Within rev-vdW-DF2, Ti2CTeSe (Cmcm) is found to have a mean bond length at the Se site for 4-fold coordination of 2.645 Å.

Within PBEsol, ordered AgAlSe₀.₅S₁.₅ (#5) is found to have a mean bond length at the Se site for 4-fold coordination of 2.508 Å and a mean bond length at the S site for 4-fold coordination of 2.389 Å.